Computed values

[PBEsol] Na2ZnHgAs2 in P-4m2: formation energy referenced to the P4/nmm phases of NaZnAs and NaHgAs = 28.73 meV per atom